{"compound": "self-trapped-hole peroxide state (q = +2) in a-In-Ga-Zn-O with In:Ga:Zn = 1:1:2", "system": "on atoms within a few Å of an O site at the top of the valence band, originally bonded to Zn at 1.93 Å, In at 2.13 Å, Zn at 2.15 Å, In at 2.45 Å, Fermi level at the conduction band minimum, against the perfect film", "method": "HSE06 (relaxed in HSE06)", "remark": "a learned potential made the glass; not checked against measurements, and a related check on crystals missed; one site in one model; includes a lasting rearrangement of the glass", "formation energy (charge +2) [eV]": 4.06}
{"compound": "amorphous In-Ga oxide (In:Ga = 3:1)", "system": "O atom (bonded to 4 In at 2.11 to 2.19 Å), defect-free, quenched sample 4", "method": "r²SCAN with semicore states", "remark": "such values missed their lab check; a learned potential made the glass", "quadrupole coupling C_Q of ¹⁷O [MHz]": -1.05}
{"compound": "gaseous Hf(O)H2", "system": "name: dihydridooxohafnium", "method": "binary-encounter-Bethe (BEB) theory on Hartree-Fock orbitals with an ωB97M-V threshold", "remark": "not checked against measurements; Hartree-Fock's electronic state may differ from DFT's", "peak total electron-impact ionization cross section [Å²]": 6.89, "electron energy at the peak of the ionization cross section [eV]": 72}
{"compound": "In-Ga-Zn oxide (amorphous, 4:2:3 metal atomic ratio)", "system": "O atom (of those within 4 Å) whose 1s level changes most at an O vacancy holding two H (charge 0)", "method": "LAK ΔSCF on r²SCAN geometries", "remark": "not checked against measurements; a learned potential made the glass", "core-level O 1s binding-energy shift (relative to its element's mean in the defect-free film, mean over 5 sites) [eV]": -0.44, "core-level O 1s binding-energy shift (relative to its element's mean in the defect-free film, lowest of 5 sites) [eV]": -0.73, "core-level O 1s binding-energy shift (relative to its element's mean in the defect-free film, highest of 5 sites) [eV]": 0.06, "scatter (1σ) of the core-level O 1s binding-energy shift (over 5 sites) [eV]": 0.35}
{"compound": "pristine (110) facet of W", "system": "ordered monolayer of the amine C8H19N (R-NH2 → RNH2*, R = octyl), 3.54 molecules per nm², 1 per cell", "method": "optB88-vdW on rev-vdW-DF2 geometries", "remark": "not checked against measurements; noisy by about 0.05 eV", "work function of the uncoated surface [eV]": 5.06}
{"compound": "CoYC₂", "space_group": "Amm2", "system": "r2SCAN structure, axes a < b < c", "method": "r²SCAN", "product ρλ of resistivity and mean free path (constant mean free path, along a) [×10⁻¹⁶ Ω m²]": 21.2, "product ρλ of resistivity and mean free path (constant mean free path, along b) [×10⁻¹⁶ Ω m²]": 32.9, "product ρλ of resistivity and mean free path (constant mean free path, along c) [×10⁻¹⁶ Ω m²]": 33.5, "product ρλ of resistivity and mean free path (constant mean free path, from the conductivity's mean over directions) [×10⁻¹⁶ Ω m²]": 28.0}
{"compound": "polycrystalline CsCl-type RuAl interconnect line with a 1 nm nonconducting liner", "system": "trench twice as deep as wide, 295 K, diffuse walls, grains as long as the conductor is wide", "method": "PBEsol + a Boltzmann-Landauer line model", "remark": "not checked against measurements; some of the line model's inputs missed their lab checks; the grain boundaries' resistance may not be converged; a grain boundary is taken without spin, though a magnetic state lies lower; another form of a grain boundary would change it", "resistance per length (8 nm wide trench) [Ω/μm]": 4050, "resistance per length (10 nm wide trench) [Ω/μm]": 1900, "resistance per length (15 nm wide trench) [Ω/μm]": 538, "resistance per length (20 nm wide trench) [Ω/μm]": 234, "resistance per length (50 nm wide trench) [Ω/μm]": 21.3, "resistance per length (12 nm wide trench) [Ω/μm]": 1060}
{"compound": "scission of surface-bound CH₃NC(CH₃)(O)NCH₃ into surface-bound CH₃NC(CH₃)O and CH₃N on Ru(101̄1)", "method": "optB88-vdW//rev-vdW-DF2", "remark": "not checked against measurements", "reaction energy (each species adsorbed separately) [eV]": -1.33}